First-principles data

At the DFT-PBEsol level, the (001) surface of YGaO3 (C2/m) (6.0 Å thick layer) shows a specific surface energy of 1.42 J/m^2.
According to vdW-DF2, the (110) surface of V2N (I4_1/amd) (5.6 Å thick layer) has a specific surface energy of 2.48 J/m^2.
At the PET-MAD-S 1.6 (machine-learned potential) level, the (100) surface of Ti5C2N3 (C2/m) (13.4 Å thick layer) shows a specific surface energy of 2.12 J/m^2.
According to WC, the (11-20) surface of CoNiSi4 (R-3m) (9.4 Å thick layer) (remark: doubtful: it includes the strain energy of another functional's geometry) has a specific surface energy of 1.85 J/m^2.